Simulation summary

With DFT-PBEsol, we obtain for Mn$_2$CoAl$_2$B$_2$ (Cmmm) a net spin moment of 0.13 Bohr magnetons per atom.